Calculated properties

Compound	Symmetry	System	Theory	Result
Mn2Cu	Fmmm	(100) surface	r2SCAN	electron work function 3.80 eV
Zr-Nb-Fe compound ZrNb<sub>3</sub>Fe<sub>8</sub>	P3m1	(0001) surface plane	r2SCAN	surface formation energy 2.47 J/m²
rhodium zirconium telluride (RhZrTe<sub>4</sub>)	P-3m1	-	r2SCAN+rVV10	formation energy per atom -0.72 eV atom⁻¹
As1 Cu1 Te1	Pnma	-	HSE06	magnetic moment 0.00 μ_B/atom
ordered W<sub>1.5</sub>Mo<sub>1.5</sub>Co<sub>2</sub>BeC	F-43m	-	r2SCAN	highest magnetic moment on any atom 1.71 μ_B; saturation magnetization 0.00 T; spin polarization ratio at the Fermi energy (absolute value) 3 %; energy by which FM order is favored over the best competing order -13 meV per magnetic atom
CoGa2O5	R-3m	-	r2SCAN+U	cell volume per atom 10.9 Å³ per atom
CuMgOF2	P1	-	r2SCAN	formation energy per atom -2.45 eV atom⁻¹
Zr-Nb-Mn compound ZrNbMn<sub>4</sub>	R3m	-	r2SCAN	cell volume per atom 15.7 Å³ per atom
Sc2VCr2Ge4	Pnma	double counting: fixed, bands: pbesol, kelvin: 600	PBEsol+DMFT at 600 K with a fixed double counting, paramagnetic	DMFT gap in the paramagnetic phase 0.0 eV; m*/m<sub>band</sub> (DMFT) 2.04; DMFT electronic specific heat coefficient per formula unit 28.6 mJ/(mol K²); largest long-lived local moment of the paramagnet along a single axis from dynamical mean-field theory 1.26 μ_B; largest instantaneous local magnetic moment along one axis from DMFT 2.49 μ_B
cesium nickel iron oxide (Cs<sub>2</sub>NiFeO<sub>4</sub>)	P2<sub>1</sub>	-	r2SCAN+U	G-modulus 26 GPa; Young's modulus E 67 GPa
Co4ZnGa3	Im-3m	-	r2SCAN	highest magnetic moment on any atom 0.92 μ_B; saturation magnetization 0.00 T; spin polarization ratio at the Fermi energy (absolute value) 0.00 %; energy by which FM order is favored over the best competing order -33 meV per magnetic atom
CdZn4O5	Pca21	-	r2SCAN	formation energy per atom -1.54 eV atom⁻¹
C2 O5 Rh1	P-1	-	r2SCAN+rVV10	calculated energy gap 0.77 eV
MgTa2O5	Cmc21	-	r2SCAN	ρ<sub>calc</sub> 8.33 g/cm³; energy above the lowest-energy combination of other phases 46 meV atom⁻¹; crystal binding energy relative to isolated atoms 6.91 eV atom⁻¹
Ba-Al-Sn compound BaAlSn<sub>3</sub>	P3	-	r2SCAN	ρ<sub>calc</sub> 5.36 g/cm³; energy above the lowest-energy combination of other phases 36 meV atom⁻¹; crystal binding energy relative to isolated atoms 3.46 eV atom⁻¹; density of states at the Fermi level 0.12 per eV per atom
Al4 As4 Ca1 Cd7 S8	R3m	-	r2SCAN+rVV10	G-modulus 18 GPa; Young's modulus E 50 GPa